compound & symmetry & system & method & remark & result \\
\hline
B₅P₃AsSb & R3m, no. 160 & applied [11̄00]–[0001] shear of +5.4% & DFT-PBEsol & - & lowest zone-center optical phonon frequency (negative if imaginary) 84.05 cm⁻¹ \\
Fe₅Sn & Cmmm, no. 65 & same cell size and shape as Fe₅Ge & DFT-PBEsol & doubtful: it relaxed to a cell whose proportions differ from the given one's by over 8% & lowest zone-center optical phonon frequency (negative if imaginary) 104.8 cm⁻¹ \\
GePTe3 & R-3 & +3% biaxial strain in the (0001) plane & rVV10 & - & lowest zone-center optical phonon frequency (negative if imaginary) 38.43 cm⁻¹ \\
SrCaBr₂ & R3̄m, no. 166 & - & PET-MAD-S 1.6 (machine-learned potential) & - & lowest zone-center optical phonon frequency (negative if imaginary) 47.14 cm⁻¹ \\
Pb₂SnBr₆ & R3̄m, no. 166 & at 2 GPa & r2SCAN+rVV10 & - & lowest zone-center optical phonon frequency (negative if imaginary) 22.70 cm⁻¹ \\
MgInAlTe₄ & I4̄, no. 82 & +2% strain applied along the [100] axis & DFT-r2SCAN & - & lowest zone-center optical phonon frequency (negative if imaginary) 55.83 cm⁻¹; orientationally averaged electronic relative permittivity ε_r,∞ 6.868; zero-frequency electronic refractive index (directional average) 2.621 \\
LuCoC₂ & Amm2, no. 38 & applied [001]–[010] shear of +2.25% & DFT-HSE06 & - & lowest zone-center optical phonon frequency (negative if imaginary) 164.1 cm⁻¹ \\
strontium silicofluoride & Fm3̄m, no. 225 & same cell size and shape as SrTiF₆ & DFT-PBEsol & - & lowest zone-center optical phonon frequency (negative if imaginary) 80.52 cm⁻¹; orientationally averaged electronic relative permittivity ε_r,∞ 1.743; zero-frequency electronic refractive index (directional average) 1.320; signed birefringence (n_ε − n_ω) 0.000 \\